Computed values

compound & symmetry & system & method & remark & result & experiment \\
\hline
Pt10HgPbSi2 & Pmmm & neutral silicon vacancy, 28-atom cell & DFT (LDA) & - & density of states within about 0.4 eV of the Fermi level 0.631 states/eV per atom & - \\
CoSO & P3m1 & - & DFT (LDA) & - & density of states within about 0.2 eV of the Fermi level 0.960 states/eV per atom; mean Fermi velocity 1.888 10⁵ m/s; spin polarisation near the Fermi level -30.13 %; largest spin moment on one atom 0.291 μB & - \\
GeBiSbSe4 & R3m & - & DFT (LDA) & - & formation energy -0.30 eV per atom & - \\
CdHg5S5Se & P3m1 & substitutional bromine impurity at the sulfur site (site 3 of 5), 1 in 15 & DFT-PBEsol & - & substitution energy -0.22 eV & - \\
In2TeSe & Pmn21 & sheet, 1 layer & HSEsol & - & ionization potential 6.14 eV & - \\
Zr3Sn3N8 & R-3m & - & PET-OMat-S (machine-learned potential) & - & shear modulus (Hill average) 87.24 GPa; Young's modulus (Hill average) 223.3 GPa; elastic constant C11 314.5 GPa; elastic constant C12 106.3 GPa; elastic constant C13 91.48 GPa; elastic constant C33 315.3 GPa & - \\
TiSnSe4 & P2/m & nanosheet, 1 layer & DFT (LDA) & - & cleavage energy 0.27 J/m² & - \\
Ga3Al2AsSb4 & Cm & - & DFT (LDA) & doubtful: it includes the strain energy of another functional's geometry & formation energy -0.19 eV per atom & - \\
TiO2(B) & C2/m & (001) surface, 18.8 Å film & MACE-MPA-0+D3(BJ) (machine-learned potential) & - & surface energy 0.65 J/m² & TiO2 (rutile, P42/mnm): mean surface energy = 2.2 J/m² (calorimetry) \\
(101)-oriented MnFe surface & P4/mmm & 9.9 Å film & PET-OMat-S (machine-learned potential) & - & surface energy 2.51 J/m² & - \\
WMoSSe3 & P3m1 & substitutional bismuth impurity at the molybdenum site, 1 in 4 & hybrid DFT (HSE06) & doubtful & theoretical widest gap near the Fermi level 0.285 eV; net spin moment of the cell 1 μB & - \\
(110)-oriented MoFePt2 surface & P4/mmm & 7.7 Å film & DFT-PBEsol & - & mean distance to the nearest neighbour 2.589 Å; distance between the film's outermost nuclei 5.638 Å; shortest distance between two atoms 2.543 Å & - \\
demicheleite-(Br) (bismuth sulfobromide) & - & substitutional selenium impurity at the sulfur site, 1 in 8 & r²SCAN+rVV10 & doubtful: it includes the strain energy of another functional's geometry & substitution energy 0.19 eV & - \\
chromium(II) bromide & C2/m & nanosheet, 1 layer & r²SCAN+rVV10 & not the ground state & electron affinity 4.30 eV & - \\
TiNiGeSi & Pmn21 & (100) surface, 5.8 Å film & DFT (r2SCAN) & - & work function 4.50 eV & - \\
(110)-oriented GaAlN2 surface & P4/mmm & 12.4 Å film & HSE06@PBE & - & electron affinity 3.07 eV & - \\
wurtzite InAs & P63mc & (11-20) surface, 10.7 Å film & DFT (r2SCAN) & - & ionization potential 5.25 eV & InAs (F-43m): ionisation energy = 5.31 eV (photothreshold) \\
(100)-oriented GdRuPdSi2 surface & I-4m2 & 8.2 Å film & DFT-PBE & - & mean distance to the nearest neighbour 2.519 Å; distance between the film's outermost nuclei 6.359 Å; shortest distance between two atoms 2.357 Å & - \\
CoAs & Pnma & - & r²SCAN+rVV10 & doubtful: the average over energy may be far from the value at the Fermi level itself, and can even change the other way & spin polarisation near the Fermi level 23.82 % & - \\
(001)-oriented monoclinic cobalt diantimonide surface & - & 11.7 Å film & DFT-PBE & - & work function 4.48 eV & - \\
Li3Sc & Pm-3m & - & DFT-PBEsol & - & bulk modulus 23 GPa & - \\
(100)-oriented KH2N surface & P42/ncm & 5.0 Å film & DFT-PBEsol & - & ionization potential 3.46 eV & - \\
ZrSnSe4 & P-3m1 & Ga substituting for Sn, 1 in 4 & r²SCAN+D3(BJ) & - & substitution energy 0.72 eV & - \\
MoSSe & Cm & nanosheet, 2 layers & r²SCAN+D3(BJ) & doubtful & ionization potential 5.43 eV & - \\
In3Al3P2Sb4 & P3m1 & neutral P vacancy (site 2 of 2), 36-atom cell, from the pure elements & DFT (r2SCAN) & doubtful & formation energy 2.91 eV & - \\
ZrMoN2 & P-6m2 & - & DFT (r2SCAN) & - & density of states within about 0.4 eV of the Fermi level 0.389 states/eV per atom & - \\
(100)-oriented rutile tungsten dioxide surface & - & 10.0 Å film & DFT (r2SCAN) & - & work function 5.95 eV & WO2 (P21/c): work function = 4.95 eV \\
GaB3Sb3P & R3m & - & MACE-MPA-0 (machine-learned potential) & - & volume 18.7 Å³ per atom & - \\
WMoSi4 & C2/m & - & PET-MAD-S 1.6 (machine-learned potential) & - & bulk modulus 196 GPa & - \\
BaSrBiNbO6 & I-4 & - & DFT-PBEsol & doubtful: the cell and its end members may not have kept one structure & energy of mixing from Ba2BiNbO6 and Sr2BiNbO6 in the I4/m structure 0.436 meV/atom & - \\
Si2GeSn & R3m & neutral tin vacancy, 52-atom cell, from the pure elements & DFT (LDA) & doubtful: it includes the strain energy of another functional's geometry & formation energy 2.74 eV & - \\
cesium aluminate & Fd-3m & - & hybrid DFT (HSE06) & - & theoretical band gap 5.90 eV & - \\